Compound; Symmetry; Case; Method; Defect bond length d_S-Ga from a single-k-point calculation in the 64-site supercell [Å]
CuAu-I ordered In0.5Ga0.5As; P-4m2; missing Ga atom adjacent to S substituting for As (v_Ga–S_As), In/Ga ordered on alternating (001) planes (real alloy mostly random), charge state -2, Cs symmetry; RPBE at r²SCAN's lattice; 2.376